Calculated properties

lithium thorium nitride (Li<sub>2</sub>ThN<sub>2</sub>) [P-3m1] by TASK → TASK-calculated energy separation between the lowest direct gap and the fundamental gap 0.17 eV